ZrZnAl2 in P4/mmm by PET-OMAD-S (machine-learned potential) → mean atomic volume 16 Å^3/atom
K₂SO₃ in P3̄m1 by SevenNet-0 (machine-learned potential) → mean atomic volume 19 Å^3/atom
Ac₄N₂Se₃ in C2/m by TM → mean atomic volume 28 Å^3/atom
Y₂LaInO in P4/mmm by mBEEF → mean atomic volume 23 Å^3/atom
CsAlSeS in Ama2, +1% uniaxial strain along [001] by DFT-HSE06 → mean atomic volume 37 Å^3/atom
HfS2 in R-3m by rev-vdW-DF2 → mean atomic volume 23 Å^3/atom
PbSnSeTe in P2₁/m by PET-MAD-S 1.6 (machine-learned potential) → mean atomic volume 31 Å^3/atom
La2SrIn in P4/mmm by DFT-r2SCAN → mean atomic volume 37 Å^3/atom